Zr$_{5}$FeZn$_{4}$ (P4/mmm)
functional: PET-OMat-S (machine-learned potential)
mean atomic volume: 18.1 A^3/atom

NaFeP (P4/nmm)
functional: PBEsol
lowest optical phonon frequency at Γ (imaginary shown as negative): 164.3 cm-1

ScCo$_{4}$Al$_{8}$ (I4/mmm)
functional: PBEsol
remark: doubtful: it relaxed to a cell whose proportions differ from the given one's by over 8%
DOS within ~0.4 eV of E$_{F}$: 0.700 states/eV per atom

Pt2Ni (I41/amd), (001) surface, 11.4 Å film
functional: r2SCAN+rVV10
DOS within ~0.2 eV of E$_{F}$: 1.051 states/eV per atom
spin polarization ratio near the Fermi energy: -58.06 %
highest spin moment of any atom: 1.059 Bohr magnetons

CaLa$_{2}$P(11$\bar{2}$0) slab (R$\bar{3}$m), film 6.0 angstroms in thickness
functional: vdW-DF-C09
work function: 2.03 eV

Mn5Si3-type Y$_{5}$Si$_{3}$, substitutional antimony impurity at the silicon site, site fraction 1/12
functional: LDA
remark: doubtful: it includes the strain energy of another functional's geometry
substitution energy E$_{sub}$: -0.83 eV

Ag2CdSiSe2Te2 (Fmm2), (110) surface, 9.1 Å film
functional: HSE06
calculated band-gap energy: 1.69 eV

InBiTe (Pnma), substitutional antimony impurity at the tellurium site, 12.5% Sb doping
functional: r2SCAN+D4
calculated electronic gap between occupied and empty levels: 0.000 eV